We ran r²SCAN+rVV10 on trigonal Ti$_4$SnS$_5$Se$_5$ (space group P3m1) and found that its formation energy is -1.2 eV/atom.
We ran LAK on orthorhombic Ta$_2$WNbC$_4$ (space group Cmmm) and found that its density of states within about 0.2 eV of the Fermi level is 0.326 states/eV per atom.